Q: What does LDA give for NbSTe (space group P-6m2, hexagonal)?
A: The density of states within about 0.2 eV of the Fermi level is 1.156 states/eV per atom.

Q: What does PBEsol give for Co3FeMnNi3 (space group R-3m, rhombohedral) (biaxially strained by +1.5% in the (0001) plane)?
A: The lattice constant a is 5.000 Å, the lattice constant c is 12.10 Å, the density is 8.816 g/cm³, the mean distance to the nearest neighbour is 2.480 Å, the shortest distance from Co to its first shell of neighbours is 2.480 Å and the longest distance from Co to its first shell of neighbours is 2.500 Å.